glassy In2O3, In atom (neighbours O at 2.10, 2.15, 2.20, 2.21, 2.22 and 2.23 Å; nearest metal In at 3.20 Å; 2.76 Å from the defect) at interstitial H (charge +1; as a hydroxyl; nearest metals In at 2.5 Å, In at 2.5 Å, In at 2.6 Å, In at 2.7 Å and In at 2.8 Å) by DFT (r2SCAN) (remark: not checked against measurements; a learned potential made the glass; without the cell's charged background, about 0.2 eV higher per unit of positive charge; with the core hole its sign may differ) -> In 1s binding energy shift in the initial-state approximation, relative to the In mean in the pristine film -0.24 eV, initial-state contribution to the In 1s binding energy shift, referenced to the same atom with no defect present 0.35 eV
bond cleavage in adsorbed CNH yielding CN* + H* on the Mo/Si termination of tetragonal MoSi2(110) by harmonic transition-state theory on RPBE//rev-vdW-DF2 -> log10 of the forward rate constant in s⁻¹ at 200 °C 3.0, log10 of the forward rate constant in s⁻¹ at 300 °C 4.9, log10 of the forward rate constant in s⁻¹ at 400 °C 6.3, log10(k_rev/s⁻¹) at 300 °C, per site at unit coverages 6.5
GaSb-I, Co atom occupying a Ga lattice site (CoGa) by hybrid DFT (HSE06) -> shortest Co–Sb separation, defect charge 0 2.57 Å, off-center distance of the Co dopant, charge state 0 0.06 Å, shortest Co–Sb separation, defect charge -1 2.58 Å, off-center distance of the Co dopant, charge state -1 0.07 Å
the reaction CH2OH* → HCHO* + H* on Si-terminated Mo3Si(110) by r2SCAN+rVV10//rev-vdW-DF2 (remark: the same calculation in rev-vdW-DF2 missed its lab check) -> intrinsic activation energy of the surface step, from the adsorbed reactant 0.90 eV
amorphous In-Ga-Zn-O (In:Ga:Zn = 4:1:1), Ga atom (bonded to 4 O; to 5 O without the defect; 2.79 Å from the defect) at an O vacancy (charge +2; the missing O was bonded to 2 In and 2 Ga; nearest metals Ga at 2.2 Å, In at 2.3 Å, In at 2.5 Å, Ga at 2.8 Å and Zn at 3.3 Å) by DFT (r2SCAN) (remark: not checked against measurements; a learned potential made the glass; includes a lasting rearrangement of the glass; without the cell's charged background, about 0.2 eV higher per unit of positive charge; with the core hole its sign may differ) -> Ga 1s binding energy shift in the initial-state approximation, relative to the Ga mean in the pristine film 0.30 eV, initial-state contribution to the Ga 1s binding energy shift, referenced to the same atom with no defect present 0.05 eV
Cl-terminated Si(111), reaction P(SiH3)3(g) + Cl* → P(SiH3)2* + SiH3Cl(g) (exchange with a surface group; the two bonds swap partners) at a surface Si atom, 1.15 nm² supercell by HSE06-D3(BJ)//r2SCAN+rVV10 (remark: not checked against measurements) -> adsorption energy prior to reaction (negative values indicate binding) -0.44 eV, reaction energy from separated reactants to separated products 0.42 eV, reaction energy from isolated reactants to adsorbed products (before desorption) 0.10 eV, energy cost of releasing the product molecule from the surface into the gas phase 0.32 eV
m-HfO2, Hf self-interstitial (Hf_i), charge +1, spin 1/2, about C1 symmetry, nucleus: Hf with 7 O at 2.04 to 2.25 Å, 5.26 Å from the atom with the most spin by r2SCAN on HSE06 geometries (remark: hardly checked against measurements for such a metal; the orbital term is left out, and may be large; the isotropic part lacks core polarization) -> A_iso(¹⁷⁷Hf) 13.1 MHz, ¹⁷⁷Hf anisotropic hyperfine parameter b (A∥ = a + 2b) 0.46 MHz
bare monoclinic WO3(001), etch step HF(g) → F (on 1 W) + H (on 1 O) (HF splitting its H-F bond, starting over W and O), 1.08 nm² cell by transition-state theory on rev-vdW-DF2//r2SCAN+rVV10 (remark: not checked against measurements) -> base-10 logarithm of the forward rate per unoccupied site in s⁻¹, from the gas at 1 Torr, 250 °C 3.3, base-10 logarithm of the forward rate per unoccupied site in s⁻¹, from the gas at 1 Torr, 600 °C 2.9, log10 of the first-order rate constant in s⁻¹ for reaction of the adsorbed reactant at 25 °C 3.7, log10 of the first-order rate constant in s⁻¹ for reaction of the adsorbed reactant at 250 °C 7.6, log10 of the first-order rate constant in s⁻¹ for reaction of the adsorbed reactant at 600 °C 9.8
YAu2Si2 (#139), (110) surface orientation, [1-11] transport direction, no grain boundaries, purely diffuse surface scattering by r2SCAN + a Boltzmann size-effect model (remark: not checked against measurements; its bulk resistivity comes from a calculation that missed its lab check) -> square-wire resistivity at 295 K and 5 nm linewidth 47.9 μΩ·cm, square-wire resistivity at 295 K and 10 nm linewidth 32.9 μΩ·cm, square-wire resistivity at 295 K and 20 nm linewidth 25.2 μΩ·cm
unsupported (110) nanosheet comprising 6 cationic layers of t-Hf0.5Zr0.5O2 (P42/nmc), layered order with alternate Hf and Zr planes, 3.6 × 3.6 × 5.2 Å reference cell for indices, -1.5% biaxial lattice strain, no surface passivation by HSE06 on r2SCAN+rVV10 geometries (remark: not checked against measurements; it may have no barrier to the lower form; only metastable; the k-mesh can miss a band edge) -> energy from the valence band maximum to the vacuum level (average of both surfaces) 8.38 eV, Eea averaged over the two sides 3.31 eV, computed energy band gap (counting any surface states) 5.1 eV
SiO2/4H-SiC structure with polar interfaces, O atom (bonded to 3 Si at 1.75 to 1.78 Å; 1.8 Å from the defect's centre; 4.0 Å into the amorphous SiO2 from the interface at the Si face (0001) of 4H-SiC) at a Si dangling bond (backed by three O) (charge +1; 4.3 Å into the amorphous SiO2 from the interface at the Si face (0001) of 4H-SiC) in a stack by r2SCAN ΔSCF on HSE06 geometries (remark: atoms' shifts narrowly missed their lab check; one small model of the interface) -> O 1s chemical shift from the average binding energy in the bulk-like region of the amorphous SiO2 in the absence of the defect 2.68 eV
Pt (#225), free-standing (111) slab, 0.68 nm thick,, d = 3 ML, current parallel to [1-21], T = 300 K by DFT-PBEsol (remark: not checked against measurements) -> ballistic electrical conductance per unit transverse length 15.8 G₀/nm, ballistic conductance per unit cross-sectional area 1.81 ×10¹⁵ S/m², ballistic G/A as a fraction of the bulk value 0.835, bulk-normalized conductivity (CRTA, same τ as bulk) 0.725
low-cristobalite SiO2 (101) facet terminated by single silanols at 4.9/nm², C atom (in C3H9NSi; bonded to 3 H and N; one of 2 alike) of the adsorbed product of the step O-SiMe2(NMe2)* + H → O-SiMe(NMe2)* + CH4 (earlier: SiMe2(NMe2)2 binds at O-H and loses NMe2 as HNMe2), 0.61 nm⁻² coverage by PBEsol ΔSCF on r2SCAN+rVV10 geometries (remark: not checked against measurements; the product may have lower forms) -> C 1s BE shift referenced to C attached to 3 H and one N in BDMADMS vapor 0.19 eV
magnesium and molybdenum co-doped ZrO2, monoclinic P21/c polymorph, 3.12% and 3.12% of cation sites respectively, fully relaxed, single Zr30MgMoO64 SQS by hybrid DFT (HSE06) (remark: not checked against measurements) -> computed energy band gap (counting any defect levels) 3.2 eV
SiCl* → Cl* + Si* step on silicon-terminated TaSi2(10-12) by optB88-vdW//rev-vdW-DF2 (remark: the same calculation in rev-vdW-DF2 missed its lab check; DFT didn't follow the whole path) -> intrinsic activation energy of the surface step, from the adsorbed reactant 0.70 eV
the reactant complex of the gas-phase reaction Ru(EtCp)(dmpd) + Si(OH)4 → Ru(OSi(OH)3)(EtCp) + Hdmpd, singlet; second reactant: a molecular model of a silanol, in a model with no Si-H; surface modeled: silica; Hdmpd: 2,4-dimethyl-1,3-pentadiene, dmpd: 2,4-dimethylpentadienyl by ωB97X-D3(BJ) -> entropy minus the summed entropies of the isolated reactants, all at 1 bar and 298 K -177.9 J/(mol K), Hirshfeld partial charge summed over the first reactant's atoms 0.07 e